First-principles data

CdSrAsI (R-3m, #166), -2% biaxial strain in the (0001) plane
functional: HSE06+D3(BJ)
remark: without LO-TO splitting
highest optical phonon frequency at Γ: 198 cm^-1

Ag$_3$LiNa$_2$C$_6$ (R32, #155), +1.5% uniaxial strain along [11-20]
functional: HSE
computed direct band gap: 3.487 eV